Simulation summary

1. RbLaPuCl6 in P-31c: r²SCAN+U formation energy -2.46 eV per atom
2. intermetallic Ag3Sn in Pmm2, No. 25: r²SCAN formation energy 0.07 eV per atom; vs measured: Ag3Sn (Pmmn): formation enthalpy -16.8 kJ/mol (298 K)
3. intermetallic Ba2Sr3Al9 in R-3m, No. 166: r²SCAN formation energy -0.28 eV per atom
4. intermetallic ScTi3 in Pmmn, No. 59: r²SCAN formation energy 0.07 eV per atom
5. zinc molybdate in C2/c, No. 15: r²SCAN+rVV10 formation energy -1.98 eV per atom; vs measured: ZnMoO4 (P-1): formation enthalpy -1139.7 kJ/mol
6. C14H9IN2 in P-1, No. 2: r²SCAN+rVV10 formation energy 0.10 eV per atom
7. CdK3B5O10 in P21/c, No. 14: r²SCAN formation energy -2.41 eV per atom
8. sodium copper uranium chloride (NaCu2UCl8) in P-1, No. 2: r²SCAN+U formation energy -1.49 eV per atom